Computed values

1. ZnNbF6 [No. 149], neutral H interstitial (H_i), 24-atom simulation cell: TM DOS near E_F (about ±0.4 eV) 0.764 states/eV per atom
2. TiMoTe4 [No. 164], I replacing Te (I_Te) (site 1 of 4), sublattice concentration 1/24: r²SCAN+rVV10 DOS near E_F (about ±0.4 eV) 0.332 states/eV per atom
3. ZrTi4VN6 [No. 1], neutral vacant Ti site (Va_Ti) (site 3 of 4), 36-atom simulation cell: PBEsol DOS near E_F (about ±0.4 eV) 0.406 states/eV per atom
4. Ta3Mo2 [No. 139], neutral H interstitial (H_i), 25-atom simulation cell: PBEsol DOS near E_F (about ±0.4 eV) 0.776 states/eV per atom